GGA-PBEsol predicts that monoclinic HfZr intermetallic (space group Cm, No. 8) has a calculated electronic band gap of 0.00 eV.